rhombohedral FeCo3PtNi3 in R-3m, #166; DFT (PBEsol); electronic density of states near the Fermi level (within about 0.4 eV): 1.124 states/eV per atom; spin polarisation near the Fermi level: -54.54 %; maximum atom-resolved spin moment: 2.862 μ_B